First-principles data

Within transition-state theory on rev-vdW-DF2//r²SCAN+rVV10 (no better than guessing on published processes), the initial uptake of tricarbonyl(trimethylenemethane)ruthenium after the inhibitor (dimethylamino)trimethylsilane (100 Pa; a layer with a one-molecule gap in each cell wherever it stays) on TiN(111), with a full layer of O in the places of the next N, and H on one O in three versus amorphous SiO2 with 4.1 OH per nm² (precursor at 10 Pa) (remark: this method missed its lab check on sticking probabilities; first steps on ideal surfaces, not a film's selectivity; one patch of a glass that a learned potential made; the reference surface relaxed to a lower form; the slab has a lower form; this approach missed its lab check on selectivity; uptake on SiO2 is rough; uptake on oxidised TiN is rough) is found to have a log10(rate on oxidised TiN / rate on SiO2) at 150 °C of 4.0.